First-principles data

SiMe3(OH) adsorbed on bare Ru(0001), associative (non-dissociative) adsorption at 0.99 nm⁻² by vdW-DF2 -> minimum O-Ru distance between adsorbate O and surface Ru 2.36 Å